formula  symmetry  theory  result
Ba8BeSn7O16  P1, #1  r²SCANh  computed band gap including spin-orbit coupling 2.01 eV; volumetric mass density 5.86 g/cc; ΔE vs. competing phases 104 meV per atom
Sr16HfSn15O48  I4/m  HSE  computed band gap including spin-orbit coupling 3.77 eV; volumetric mass density 6.49 g/cc; ΔE vs. competing phases 7 meV per atom
ordered CaHf0.125Ti0.875O3  I4/m, #87  HSE  computed band gap including spin-orbit coupling 3.98 eV; volumetric mass density 4.45 g/cc; ΔE vs. competing phases 30 meV per atom
Mg16Zn16TeS31  Imm2  r²SCANh  computed band gap including spin-orbit coupling 3.50 eV; volumetric mass density 3.11 g/cc; ΔE vs. competing phases 40 meV per atom
Al7V24SbO72  P-1, #2  HSE  computed band gap including spin-orbit coupling 2.03 eV
BiSc7In24S48  R3, #146  r²SCANh  computed band gap including spin-orbit coupling 2.00 eV; volumetric mass density 4.53 g/cc; ΔE vs. competing phases 43 meV per atom
Zr7SnMo16O64  C2/m, #12  HSE  computed band gap including spin-orbit coupling 4.51 eV
Zr(HF)(HNO3)15(XeF2)12(NO3)Xe3F7  Cm, #8  HSE  computed band gap including spin-orbit coupling 0.49 eV
Ra4SrHf5O15  R-3m, #166  HSE  computed band gap including spin-orbit coupling 5.09 eV
Ba7SnAs16S32  P1  HSEsol  computed band gap including spin-orbit coupling 2.47 eV; volumetric mass density 3.75 g/cc; ΔE vs. competing phases 63 meV per atom
Ca7CdNb16O32  Cm, #8  r²SCANh  computed band gap including spin-orbit coupling 1.62 eV; volumetric mass density 5.69 g/cc; ΔE vs. competing phases 17 meV per atom
Hg7Zn24GeSe32  Cm, #8  HSEsol  computed band gap including spin-orbit coupling 1.11 eV; volumetric mass density 6.08 g/cc; ΔE vs. competing phases 25 meV per atom
LuBi7Ti16O44  P1  r²SCANh  computed band gap including spin-orbit coupling 3.44 eV; volumetric mass density 6.28 g/cc; ΔE vs. competing phases 15 meV per atom
Ga24SnSi7C8N24  Cm  r²SCANh  computed band gap including spin-orbit coupling 3.56 eV; volumetric mass density 5.64 g/cc; ΔE vs. competing phases 79 meV per atom
ordered Mg0.9375Zn0.0625SnAsP  C2, #5  HSEsol  computed band gap including spin-orbit coupling 1.63 eV; volumetric mass density 4.09 g/cc; ΔE vs. competing phases 12 meV per atom
BiSb7Te12  C2/m  r²SCAN  computed band gap including spin-orbit coupling 0.06 eV
Ba7SrAs16S32  P1  HSEsol  computed band gap including spin-orbit coupling 2.72 eV; volumetric mass density 3.71 g/cc; ΔE vs. competing phases 52 meV per atom
In15SbTe8Se16  Cm  HSEsol  computed band gap including spin-orbit coupling 1.79 eV; volumetric mass density 5.06 g/cc; ΔE vs. competing phases 32 meV per atom
Mg15HgZn16S32  I-4m2  r²SCANh  computed band gap including spin-orbit coupling 3.62 eV; volumetric mass density 3.23 g/cc; ΔE vs. competing phases 31 meV per atom
Cd24Be7SnO32  Cm  HSE  computed band gap including spin-orbit coupling 0.53 eV; volumetric mass density 6.50 g/cc; ΔE vs. competing phases 89 meV per atom
Ag8Ge4TeSe4S7  P1  r²SCANh  computed band gap including spin-orbit coupling 1.29 eV; volumetric mass density 5.22 g/cc; ΔE vs. competing phases 21 meV per atom
ordered AgIn0.75Al0.25Se2O8  C2/m, #12  r²SCANh  computed band gap including spin-orbit coupling 2.67 eV; volumetric mass density 4.75 g/cc; ΔE vs. competing phases 7 meV per atom
ScGa3Nb12O36  Cm  r²SCANh  computed band gap including spin-orbit coupling 3.93 eV; volumetric mass density 5.14 g/cc; ΔE vs. competing phases 87 meV per atom
ordered BaHf0.25Ti0.75O3  I4mm, #107  HSE  computed band gap including spin-orbit coupling 3.63 eV; volumetric mass density 6.69 g/cc; ΔE vs. competing phases 8 meV per atom
ordered Mg0.0625Zn0.9375BeSe2  I-4, #82  B3LYP  computed band gap including spin-orbit coupling 3.59 eV; volumetric mass density 4.61 g/cc; ΔE vs. competing phases 20 meV per atom
LiCu23Ta8Se32  P-42m  r²SCANh  computed band gap including spin-orbit coupling 2.37 eV; volumetric mass density 6.09 g/cc; ΔE vs. competing phases 2 meV per atom
Mg8In8OSe16S3  P-3m1  HSE06+D3  computed band gap including spin-orbit coupling 1.46 eV; volumetric mass density 4.94 g/cc; ΔE vs. competing phases 116 meV per atom
ordered Ba0.75Sr0.25Zr0.0625Ti0.9375O3  R3m, #160  r²SCANh  computed band gap including spin-orbit coupling 3.61 eV; volumetric mass density 5.82 g/cc; ΔE vs. competing phases 7 meV per atom
BiGa3(NO2)4(NO3)16  I-4  HSE06+D3  computed band gap including spin-orbit coupling 3.80 eV; volumetric mass density 2.46 g/cc; ΔE vs. competing phases 4 meV per atom
La7GaNb24O72  Cm, #8  HSE  computed band gap including spin-orbit coupling 3.42 eV
ordered Hg0.125Zn0.875GeTeO6  P312, #149  r²SCANh  computed band gap including spin-orbit coupling 3.24 eV; volumetric mass density 6.42 g/cc; ΔE vs. competing phases 15 meV per atom
AgCu15Mo8O32  C2  r²SCANh  computed band gap including spin-orbit coupling 2.20 eV; volumetric mass density 5.03 g/cc; ΔE vs. competing phases 59 meV per atom